{"compound": "Mn3Pd3P2 (manganese palladium phosphide)", "space_group": "P-62m, hexagonal", "method": "r2SCAN meta-GGA", "magnetization M [μB per atom]": 1.54}
{"compound": "Lu2Ge2O7", "space_group": "C2/m", "method": "HSE06 hybrid DFT", "magnetization M [μB per atom]": 0.00}
{"compound": "LiCo2H2", "space_group": "P-3m1", "method": "GGA-PBEsol", "remark": "the magnetic order is undecided", "magnetization M [μB per atom]": 0.00}
{"compound": "(SClF2)(AsF6)", "space_group": "P21, monoclinic", "method": "r2SCAN+D4", "magnetization M [μB per atom]": 0.00}